film of MAX-phase Ti$_2$AlN(0001) on cubic KCl(100), fit 2 / r2SCAN+rVV10 / shortest interfacial contact distance: 2.54 Å / interface dipole: 3.12 eV